Calculated properties

* B2 PuSe, neutral vacancy on the Pu sublattice, 32-atom cell, Se-rich: PET-OMat-S (machine-learned potential) defect formation energy -2.13 eV
* TlNa2SbI6 in R3, neutral vacancy on the Na sublattice (site 1 of 2), 30-atom cell, from the pure elements: GGA-PBEsol defect formation energy 3.06 eV
* Ti4AgAl5 in P4/mmm, neutral Ti vacancy (site 2 of 2), 40-atom cell, from the pure elements: DFT-LDA (remark: doubtful: it includes the strain energy of another functional's geometry) defect formation energy 1.98 eV
* Ga3V5 in Fmmm, neutral vacancy on the vanadium sublattice (11-fold site), 32-atom cell, V-rich: GGA-PBEsol defect formation energy 1.52 eV